Computed values

rev-vdW-DF2 predicts that orthorhombic SeO2 (space group Pmc21) (-0.75% biaxial strain in the (100) plane) (remark: doubtful: it relaxed to a cell whose proportions differ from the given one's by over 8%) has a median optical transition energy E_med of 6.249 eV, an E_strain of 0.535 meV per atom and a ⟨σ_∥⟩ (tension positive) of -0.424 GPa.
r²SCAN+D3(BJ) predicts that Hf2Zr2S7Se (space group P3m1) has a median optical transition energy E_med of 4.468 eV.
DFT (r2SCAN) gives triclinic Li4SnSiS6 (space group P1) (+4.5% uniaxial strain along [100]) a median optical transition energy E_med of 6.953 eV, an E_strain of 6.421 meV per atom and an applied uniaxial stress (σ > 0 for tension) of 2.370 GPa.
mTASK gives monoclinic Mg2GeO4 (space group C2/m) a median optical transition energy E_med of 13.74 eV.